CsK$_2$Br$_3$ in P-3m1, neutral Br vacancy (next to 3 Cs and 3 K), 24-atom supercell | AM05 (remark: doubtful: the moment doesn't fit the electron count, so bands are partly filled on this k-mesh) | total spin moment m$_s$ of the cell 0.889 μ_B | maximum spin magnetic moment on a single atom 0.124 μ_B